Crystal & Symmetry & Case & Functional & Remark & Isotropic component of the ¹⁷⁷Hf hyperfine tensor [MHz] & ¹⁷⁷Hf anisotropic hyperfine parameter b (A∥ = a + 2b) [MHz] \\
\hline
polar orthorhombic hafnium dioxide & Pca21, #29 & hydrogen interstitial (H(i)), charge 0, spin 1/2, about C1 symmetry, nucleus: Hf with 7 O at 2.04 to 2.32 Å and 1 H at 2.30 Å, 2.3 Å from the atom with the most spin & PBEsol on HSE06 geometries & hardly checked against measurements for such a metal; this charge is never the stable one; the electron may be partly the host's own; the orbital term is left out, and may be large; the isotropic part lacks core polarization & -4.01 & 2.83 \\